Simulation summary

Formula; Space group; Case; Method; Remark; Result
HfO₂/SiO₂ gate stack on Si(001); -; "Si atom (bonded to 1 H at 1.73 Å and 4 Si at 2.33 to 2.52 Å; bonded to the added H; 7.4 Å into the Si from the Si/SiO2 interface at the channel's upper face) at interstitial H (charge -1; 7.4 Å into the Si from the Si/SiO2 interface at the channel's lower face) in a stack"; r²SCAN ΔSCF on HSE06 geometries; "atoms' shifts narrowly missed their lab check; one small model of the interface; the frozen core made Si's shifts 12% too large in test molecules"; Si 2p CLS vs. the average BE inside defect-free Si -0.43 eV
Si; Fd-3m; As on Si's site at the coherent twin boundary on (111), charge +1, relative to its site in the bulk; PBEsol on rescaled r²SCAN geometries (VASP); not checked against measurements; "site energy ΔE in a hexagonal (ABA) stacking environment, 1.2 Å from the central plane of the planar defect -0.018 eV; E_site at d = 2.0 Å from the fault center (cubic layer) 0.013 eV"
amorphous In-Ga oxide (In:Ga = 1:1); -; "O atom (neighbours Ga at 1.84 Å (which has 4 O), In at 2.06 Å (4 O), In at 2.27 Å (6 O); H at 2.05 Å; 2.05 Å from the defect) at interstitial H (charge 0; as H on metal; nearest metals In at 1.9 Å, Ga at 2.3 Å, In at 2.5 Å, Ga at 2.9 Å and In at 3.1 Å)"; HSE06 on r²SCAN geometries; "a learned potential made the glass; the structure isn't a minimum in HSE06; this form is never the stable one in HSE06"; "isotropic component of the ¹⁷O hyperfine tensor -29.7 MHz; ¹⁷O hyperfine tensor eigenvalue closest to zero -4.7 MHz; ¹⁷O hyperfine coupling A_yy (intermediate-magnitude principal value) -5.6 MHz; ¹⁷O HFC tensor principal value of greatest magnitude -78.9 MHz"
reaction MoO2Br2(g) + 5/2 Si2H6(g) → MoSi2(s) + SiBr2(g) + 2 SiO(g) + 15/2 H2(g); -; -; RPBE//rev-vdW-DF2; this method missed its lab check, putting depositions too far uphill; "electronic contribution to the reaction energy 1.76 eV; reaction free energy at 200 °C with each gas at 1 bar -2.39 eV; reaction free energy at 300 °C with each gas at 1 bar -3.17 eV; reaction free energy at 400 °C with each gas at 1 bar -3.96 eV"